First-principles data

Task: estimate the ωB97M-V//ωB97X-D3(BJ) result for gaseous Te(CF3)2 (name: bis(trifluoromethyl)tellurium).
Answer: Te 5p character of the orbital vacated on vertical ionization 93 % and rms radius of the orbital vacated by ionization without geometry relaxation 1.6 angstrom

Q: What does ωB97M-V//ωB97X-D3(BJ) give for gaseous TeBr (name: tellurium monobromide)?
A: The Te 5p character of the orbital vacated on vertical ionization is 86 %, the Br 4p character of the orbital vacated on vertical ionization is 14 % and the rms radius of the orbital vacated by ionization without geometry relaxation is 1.8 angstrom.